DFT results

DFT (r2SCAN) run on tetragonal perovskite PbTiO3, Cl on the O site, Wyckoff 1b site, 1-fold coordinated by Ti, mean neighbour distance 1.76 Å finished: unpaired electron count at charge +1 = 0.0, unpaired electron count at charge 0 = 1
DFT (r2SCAN) run on trigonal YOF, interstitial Ru (remark: the spin is unsure; a lower state may be missing) finished: unpaired electron count at charge +5 = 3, unpaired electron count at charge +4 = 2, unpaired electron count at charge +3 = 1, unpaired electron count at charge +2 = 0.0, unpaired electron count at charge +1 = 1, unpaired electron count at charge 0 = 2
r²SCAN+rVV10 run on 2H-WSe2 (P63/mmc, #194), As on the W site finished: unpaired electron count at charge 0 = 1, unpaired electron count at charge -1 = 0.0, As local moment for q = 0 (PAW sphere) = 0.01 μ_B
r²SCAN+rVV10 run on 2H-MoSe2, P on the Mo site finished: unpaired electron count at charge 0 = 1, unpaired electron count at charge -1 = 0.0, P local moment for q = 0 (PAW sphere) = 0.01 μ_B
r²SCAN+rVV10 run on zinc-blende InSb, Co on the In site finished: unpaired electron count at charge -1 = 3, Co local moment for q = -1 (PAW sphere) = 2.14 μ_B
DFT (r2SCAN) run on Y3Al5O12 garnet, interstitial Cl (remark: a lower state may be missing) finished: unpaired electron count at charge +3 = 0.0, unpaired electron count at charge +1 = 0.0, unpaired electron count at charge 0 = 1
DFT (r2SCAN) run on zinc-blende CdS (F-43m), Cr on Cd's site finished: unpaired electron count at charge +2 = 2, unpaired electron count at charge +1 = 3, unpaired electron count at charge 0 = 4, Cr local moment for q = +2 (PAW sphere) = 2.10 μ_B, Cr local moment for q = +1 (PAW sphere) = 2.74 μ_B, Cr local moment for q = 0 (PAW sphere) = 3.33 μ_B
DFT (r2SCAN) run on zinc-blende ZnSe, C on the Se site (remark: the spin is unsure) finished: unpaired electron count at charge 0 = 2, unpaired electron count at charge -1 = 1, unpaired electron count at charge -2 = 0.0, C local moment for q = 0 (PAW sphere) = 0.41 μ_B, C local moment for q = -1 (PAW sphere) = 0.27 μ_B
DFT (r2SCAN) run on orthorhombic C1 N4 Si2 (Aea2, #41), O on the N site, Wyckoff 8b site, 1-fold coordinated by C, mean neighbour distance 1.21 Å finished: unpaired electron count at charge +1 = 0.0, unpaired electron count at charge 0 = 1, unpaired electron count at charge -1 = 0.0, O local moment for q = 0 (PAW sphere) = 0.10 μ_B
r²SCAN+rVV10 run on cubic Al1 As4 In3 (P-43m, #215), Fe on the In site, alloy with an ordered atomic arrangement finished: unpaired electron count at charge 0 = 5, unpaired electron count at charge -1 = 4, Fe local moment for q = 0 (PAW sphere) = 3.60 μ_B, Fe local moment for q = -1 (PAW sphere) = 3.29 μ_B
r²SCAN+rVV10 run on 2H-MoS2, I on the S site (remark: the spin is unsure) finished: unpaired electron count at charge +1 = 0.0, unpaired electron count at charge 0 = 1, unpaired electron count at charge -1 = 2, I local moment for q = 0 (PAW sphere) = 0.06 μ_B, I local moment for q = -1 (PAW sphere) = 0.10 μ_B
DFT (r2SCAN) run on CuAu-ordered GaAlAs2 (P-4m2, #115), Ge on the Al site, alloy with an ordered atomic arrangement finished: unpaired electron count at charge +1 = 0.0, unpaired electron count at charge 0 = 1
DFT (r2SCAN) run on ScAl7N8 (Cm), Sn on Al's site, an ordered alloy, on the 2a site with 4 N neighbours at a mean 1.91 Å finished: unpaired electron count at charge +1 = 0.0, unpaired electron count at charge 0 = 1, unpaired electron count at charge -1 = 0.0, unpaired electron count at charge -2 = 1, Sn local moment for q = 0 (PAW sphere) = 0.17 μ_B, Sn local moment for q = -2 (PAW sphere) = 0.15 μ_B
DFT (r2SCAN) run on monoclinic Ga2O3, interstitial F (remark: the spin is unsure; a lower state may be missing) finished: unpaired electron count at charge -1 = 0.0
r²SCAN+rVV10 run on hexagonal BN, interstitial As (remark: the spin is unsure; a lower state may be missing) finished: unpaired electron count at charge +3 = 0.0, unpaired electron count at charge +2 = 1, unpaired electron count at charge +1 = 2, unpaired electron count at charge 0 = 1, unpaired electron count at charge -1 = 0.0, unpaired electron count at charge -2 = 1
DFT (r2SCAN) run on ferroelectric LiTaO3 (R3c, #161), Ti on the Ta site finished: unpaired electron count at charge +3 = 0.0, unpaired electron count at charge +2 = 1, unpaired electron count at charge +1 = 0.0, unpaired electron count at charge -1 = 0.0, unpaired electron count at charge -2 = 1